{"compound": "Ca2 Cs1 F6 K1", "space_group": "#44", "method": "r2SCAN0", "atomic volume [Å3/atom]": 18}
{"compound": "Au1 Br1 O1 Sr1", "space_group": "#63", "method": "PBE", "atomic volume [Å3/atom]": 27}
{"compound": "Al1 Rb1 S2", "space_group": "#15", "method": "r2SCAN+rVV10", "computed electronic band gap [eV]": 3.9}
{"compound": "NiVOF5", "space_group": "P1", "method": "r2SCAN+U+rVV10", "atomic volume [Å3/atom]": 11}
{"compound": "KTaSe2", "space_group": "P63/mmc", "method": "r²SCAN", "G [GPa]": 44, "Young's modulus [GPa]": 108}
{"compound": "Be1 Ga2 Nd1 Ru2", "space_group": "#123", "method": "PBE", "remark": "4f moments left out", "magnetic moment [μ_B/atom]": 0.0}
{"compound": "barium zirconium selenide", "space_group": "#2", "method": "mBJ", "computed difference between the lowest direct gap and the fundamental band gap in mBJ [eV]": 0.03}
{"compound": "Au2 Hg1 S4", "space_group": "#2", "method": "HSE06", "computed smallest direct gap [eV]": 0.47}
{"compound": "O46 Sm30", "space_group": "#8", "method": "r²SCAN", "atomic volume [Å3/atom]": 15}
{"compound": "F5 K2 Ni1", "space_group": "#65", "method": "r2SCAN+U", "magnetic moment [μ_B/atom]": 0.0}
{"compound": "Tl2SnS3", "space_group": "C2/m", "method": "r2SCAN+rVV10", "computed electronic band gap [eV]": 1.1, "experiment": "band gap = 1.44 eV (monoclinic)"}
{"compound": "Cd1 Ni1 Ti4", "space_group": "#123", "method": "PBE", "ρ_calc [g/cc]": 6.03, "energy above the convex hull of competing phases [meV atom⁻¹]": 9, "atomisation energy per atom [eV/atom]": 4.62, "electronic density of states at the Fermi level N(E_F) [per eV per atom]": 1.02}
{"compound": "CoPtO3", "space_group": "Cmmm", "method": "r2SCAN+U", "magnetic moment [μ_B/atom]": 0.6}
{"compound": "Cu1 In1 Y1", "space_group": "#189", "method": "PBE", "heat of formation [eV/atom]": -0.4}
{"compound": "As3 Ni2 Ti4", "space_group": "#38", "method": "r²SCAN", "ρ_calc [g/cc]": 6.85, "energy above the convex hull of competing phases [meV atom⁻¹]": 22, "atomisation energy per atom [eV/atom]": 4.93, "electronic density of states at the Fermi level N(E_F) [per eV per atom]": 0.57}
{"compound": "Br7 Rb1", "space_group": "#8", "method": "r2SCAN+rVV10", "atomic volume [Å3/atom]": 36}
{"compound": "As1 Au1 K1 Rb1", "space_group": "#57", "method": "r2SCAN+rVV10", "heat of formation [eV/atom]": -0.6}
{"compound": "Li1 O4 Rh1 Si1", "space_group": "#74", "method": "TASK", "computed difference between the minimum direct gap and the fundamental gap with the TASK functional [eV]": 0.00}
{"compound": "F9 Pa1 Xe1", "space_group": "#1", "method": "r2SCAN+D4", "ρ_calc [g/cc]": 5.31}
{"compound": "BaPtHg", "space_group": "P63/mmc", "method": "r2SCAN+rVV10", "atomic volume [Å3/atom]": 28}
{"compound": "Cu1 K2 Sb1", "space_group": "#63", "system": "compare: mixture", "method": "BEEF-vdW against the same mixture", "ΔE vs. competing-phase mixture (BEEF-vdW) [meV atom⁻¹]": -29}
{"compound": "La1 Lu1 S3", "space_group": "#63", "method": "r²SCAN", "ρ_calc [g/cc]": 5.76, "energy above the convex hull of competing phases [meV atom⁻¹]": -10, "atomisation energy per atom [eV/atom]": 5.87}
{"compound": "KLaTcO4", "space_group": "P4/nmm", "method": "r2SCAN+rVV10", "magnetic moment [μ_B/atom]": 0.0}
{"compound": "Ac3 Bi1 Pd4", "space_group": "#47", "method": "r²SCAN", "energy span of the middle 80% of the occupied palladium d-projected density of states [eV]": 2.35}
{"compound": "F2 H2 Na2 O10 S3", "space_group": "#18", "method": "r2SCAN+rVV10", "heat of formation [eV/atom]": -1.7}
{"compound": "I1 O1 Ti1", "space_group": "#59", "method": "r2SCAN+U+rVV10", "remark": "the magnetic order is undecided", "magnetic moment [μ_B/atom]": 0.3}
{"compound": "antimony telluride", "space_group": "#63", "method": "rev-vdW-DF2", "magnetic moment [μ_B/atom]": 0.0}
{"compound": "SCl3F3", "space_group": "I-4", "method": "r2SCAN+D4", "ρ_calc [g/cc]": 2.16}
{"compound": "Mg2SCl2", "space_group": "P-3m1", "system": "orbitals: Cl Mg S", "method": "r2SCAN+rVV10", "computed difference between the minimum direct gap and the fundamental band gap of the freestanding monolayer [eV]": 0.47, "isolated-layer ionization energy IE (work function if metallic) [eV]": 7.09, "vacuum level difference across the freestanding monolayer [eV]": 0.00, "computed ΔE_g (free-standing 1L − bulk) [eV]": 0.11, "2D magnetization M_2D of a freestanding layer [μB per nm²]": 0}
{"compound": "Bi4Te3Se3", "space_group": "R-3m", "method": "r2SCAN+rVV10", "magnetic moment [μ_B/atom]": 0.0}
{"compound": "Pb2NiPoO6", "space_group": "C2/m", "method": "r2SCAN+U", "atomic volume [Å3/atom]": 14}
{"compound": "Eu1 Ir4 Na1 P4", "space_group": "#123", "method": "r²SCAN", "ρ_calc [g/cc]": 10.46, "atomisation energy per atom [eV/atom]": 5.30, "electronic density of states at the Fermi level N(E_F) [per eV per atom]": 0.32}